Simulation summary

At the LAK on r2SCAN geometries level, an O atom (bonded to 1 In, 1 Ga and 1 Zn; 1.94 Å from the defect) at interstitial H (charge -1; as a hydroxyl; nearest metals Ga at 2.4 Å, In at 2.8 Å, In at 2.8 Å, Ga at 2.9 Å and Zn at 2.9 Å) in amorphous InGaZnO4 of low density (5.53 g/cm³) (remark: such values missed their lab check; a learned potential made the glass; it may ionize in a larger cell; metals trap two of the electrons, and in HSE06 such forms are almost never as stable as charge +1; includes a lasting rearrangement of the glass) shows a quadrupole coupling C_Q of ¹⁷O of 4.42 MHz.